| Crystal | Space group | Functional | Remark | Result |
|---|---|---|---|---|
| Mg<sub>3</sub>ZnSe<sub>4</sub> | P4/mmm, #123 | optB88-vdW | - | lowest q = 0 optical phonon frequency ν<sub>opt</sub> (minus sign if imaginary) -79.12 1/cm |
| Heusler MnFe<sub>2</sub>Al | Fm-3m, #225 | r²SCAN | not the ground state | ⟨v<sub>F</sub>⟩ 1.884 10⁵ m/s; highest spin moment of any atom 2.292 μ_B |